First-principles data

r²SCAN+rVV10 run on MgCdZnAs2 in P21/m finished: volume per atom = 20.4 A^3/atom
Boltzmann equation in PET-MAD, on a structure that the potential relaxed and DFT didn't run on NaBeP (sodium beryllium phosphide) in P6_3/mmc, temperature: 300 finished: average lattice thermal conductivity at room temperature from the Boltzmann transport equation with a machine-learned potential = 17.70 W/m-K, lattice thermal conductivity along the most conductive direction at room temperature from the Boltzmann transport equation with a machine-learned potential = 23.58 W/m-K, lattice thermal conductivity along the least conductive direction at room temperature (BTE, machine-learned potential) = 5.95 W/m-K, MLIP-based Boltzmann-transport lattice thermal conductivity anisotropy (highest/lowest direction) at room temperature = 3.96, average isotopically pure lattice thermal conductivity at room temperature (BTE, machine-learning potential) = 17.70 W/m-K, mean ratio of phonon linewidth to phonon frequency at room temperature from the Boltzmann equation with MLIP force constants = 0.90 %
AMSET without the carriers' screening of phonons (r²SCAN's bands fitted to HSE06's, with spin-orbit coupling) run on Cu3Au3Nb2Se8 (copper gold niobium selenide) in P222 finished: POP share of the total hole scattering rate at 600 K (pure crystal) = 91 %, AMSET peak σS² along the most favorable axis divided by σS² along the least favorable axis at equal p-type doping and 600 K = 5.3, p-type PF_max (AMSET, best axis, 600 K) = 30.6 μW/(cm K²), AMSET-predicted p-type electrical conductivity at a carrier density of 10¹⁹ cm⁻³ and T = 600 K = 76 S/cm, hole mobility at p = 10¹⁹ cm⁻³ and 600 K (AMSET) = 47 cm²/(V s)
r²SCAN+U run on NiTiGe2O7 in P1 finished: largest site-resolved magnetic moment = 1.71 μB, μ_0M_s = 0.00 T, lowest energy among non-FM spin configurations, referenced to FM = -1 meV per magnetic atom
hybrid DFT (HSE06) run on LiTaO2 (lithium tantalum oxide) in P6_3/mmc finished: calculated E_g^dir = 2.72 eV, calculated E_g (with SOC) = 2.48 eV, crystallographic density D_x = 9.66 g/cm^3, energy relative to competing phases = -30 meV per atom
Boltzmann equation in r²SCAN run on ZnGeTeO6 in P321, temperature: 300 finished: direction-averaged lattice contribution to the thermal conductivity at room temperature from Boltzmann transport theory at the r2SCAN level = 7.36 W/m-K, lattice thermal conductivity along the least conductive direction at room temperature (r2SCAN) = 6.70 W/m-K, lattice thermal conductivity anisotropy ratio κ_max/κ_min at room temperature (BTE, r2SCAN) = 1.15, average relative linewidth ⟨Γ/ω⟩ at room temperature from the r2SCAN phonon Boltzmann equation = 1.33 %, Wigner coherence term as a fraction of the total lattice thermal conductivity at room temperature (r2SCAN, Boltzmann transport) = 6.54 %
DFT (r2SCAN) run on Re6BeCu2Te3S8 in C2/c finished: volume per atom = 22.7 A^3/atom
r²SCANh run on FeCrWO6 (iron chromium tungsten oxide) in P312 finished: net magnetization = 0.22 μ_B/atom